Simulation summary

Fe_Al in Nb2WAlC2 [No. 186] (1/8 substitution) was studied in r2SCAN+rVV10, where its DOS within ~0.4 eV of EF equals 0.347 states/eV per atom, its spin polarisation near the Fermi level equals -6.27 %, its total magnetization of the cell equals 2.919 Bohr magnetons and its largest on-site spin moment equals 3.059 Bohr magnetons.